Simulation summary

compound, space group, method, calculated band gap [eV]
CuBaF3, Pm-3m, HSE06, 1.70